Simulation summary

When BaPt4In in F-43m is calculated with r2SCAN (remark: doubtful), the density of states within about 0.4 eV of the Fermi level is 0.333 states/eV per atom. We ran PBEsol on ordered Mg₂Sc₃Hf₀.₅Zr₀.₅ in I4/mmm, #139 and found that its density of states within about 0.4 eV of the Fermi level is 1.119 states/eV per atom, its shear modulus (Hill average) is 33.81 GPa, its Young's modulus (Hill average) is 84.70 GPa, its highest zone-centre vibration of the computed cell is 254.6 cm⁻¹, its energy of mixing from Mg2Sc3Hf and Mg2Sc3Zr in the P4/mmm structure is 0.498 meV/atom and its Poisson's ratio (Hill average) is 0.253. When a Ni substitutional on Au (Ni_Au) (site 3 of 3) in Pd₂Au₅Zn in Pbam, #55 (1 in 20) is calculated with r2SCAN+rVV10, the density of states within about 0.4 eV of the Fermi level is 0.357 states/eV per atom. When a neutral Pb vacancy in Zr6Pb2O in P4/mnc (36-atom cell) is calculated with HSE06, the density of states within about 0.4 eV of the Fermi level is 0.606 states/eV per atom. When Ca10PbSb5 in Amm2 (middle pair) is calculated with LDA (remark: doubtful: the average over energy may be far from the value at the Fermi level itself, and can even change the other way), the density of states within about 0.4 eV of the Fermi level is 0.292 states/eV per atom. When ordered VSe₀.₅S₀.₅ in Pmc2₁, #26 is calculated with PBEsol, the density of states within about 0.4 eV of the Fermi level is 0.899 states/eV per atom and the energy of mixing from VS and VSe in the Pnma structure is 34.22 meV/atom. When Mo₂WPt₆Cu₂Ni in Amm2, #38 is calculated with rev-vdW-DF2, the density of states within about 0.4 eV of the Fermi level is 0.827 states/eV per atom. When a Fe substitutional on Cu (Fe_Cu) in Ir₂PtCuAl₈ in P422, #89 (1 in 4) is calculated with PBEsol, the density of states within about 0.4 eV of the Fermi level is 0.454 states/eV per atom. We ran PBEsol on LiFePb₂O₆ in R3, #146 and found that its density of states within about 0.4 eV of the Fermi level is 0.311 states/eV per atom, its spin polarisation near the Fermi level is -61.15 % and its largest spin moment on one atom is 1.398 μB. We ran HSE06 on ordered Zr₀.₁₂₅Ti₀.₈₇₅N in Cmmm, #65 and found that its density of states within about 0.4 eV of the Fermi level is 0.333 states/eV per atom. When Hf2TiNbSi8 in Pm is calculated with HSE06, the density of states within about 0.4 eV of the Fermi level is 0.283 states/eV per atom. When a neutral Ru vacancy (next to 1 Ag, 9 Al and 4 Ru) in Ru2NiAgAl6 in Amm2 (30-atom cell) is calculated with r2SCAN+rVV10, the density of states within about 0.4 eV of the Fermi level is 0.245 states/eV per atom. We ran optPBE-vdW on Mn₄RuCo₃ in Pmmm, #47 and found that its density of states within about 0.4 eV of the Fermi level is 0.917 states/eV per atom, its spin polarisation near the Fermi level is 69.98 % and its largest spin moment on one atom is 2.862 μB. When a Mg substitutional on Co (Mg_Co) in Ba₂CoZnN in P4/mmm, #123 (1 in 6) is calculated with PBEsol, the density of states within about 0.4 eV of the Fermi level is 0.649 states/eV per atom. We ran PBEsol on Mn substituting for W (site 3 of 3) in TaW6 in I4/mmm (1 in 30) and found that its density of states within about 0.4 eV of the Fermi level is 0.468 states/eV per atom, its spin polarisation near the Fermi level is 12.18 %, its net spin moment of the cell is 1.123 μB and its largest spin moment on one atom is 1.396 μB. We ran r2SCAN+SOC on Y₈ZnAl₂ in P1̄, #2 and found that its density of states within about 0.4 eV of the Fermi level is 0.961 states/eV per atom. We ran HSE06 on a neutral missing Ir atom (v_Ir) in Ta₄Mo₃Ir in Pmmm, #47 (32-atom cell) and found that its density of states within about 0.4 eV of the Fermi level is 0.491 states/eV per atom. We ran PBEsol on Zr₃TiO in Pm3̄m, #221 and found that its density of states within about 0.4 eV of the Fermi level is 0.900 states/eV per atom. When a Te substitutional on Se (Te_Se) (3-fold site) in Chevrel-phase SrMo₆Se₈ (1 in 16) is calculated with HSE12s, the density of states within about 0.4 eV of the Fermi level is 0.305 states/eV per atom. We ran MS-PBEl on Ti₄TaRu in C2/m, #12 and found that its density of states within about 0.4 eV of the Fermi level is 1.126 states/eV per atom. When a neutral C interstitial in Zr4AlC3 in P63/mmc (48-atom cell) is calculated with r2SCAN+SOC, the density of states within about 0.4 eV of the Fermi level is 0.233 states/eV per atom. When a neutral Sb vacancy (site 1 of 2) in Y4Sb3S in Cmmm (32-atom cell) is calculated with r2SCAN, the density of states within about 0.4 eV of the Fermi level is 0.346 states/eV per atom. When a Si substitutional on As (Si_As) in U₂AsN₂ in P3̄m1, #164 (25% Si) is calculated with mBEEF, the density of states within about 0.4 eV of the Fermi level is 1.394 states/eV per atom, the spin polarisation near the Fermi level is 90.31 %, the net spin moment of the cell is 11 μB and the largest spin moment on one atom is 1.552 μB. When Ge substituting for Ga (4-fold site) in CaCoGa4 in Cmcm (12.5% Ge) is calculated with r2SCAN, the density of states within about 0.4 eV of the Fermi level is 0.418 states/eV per atom.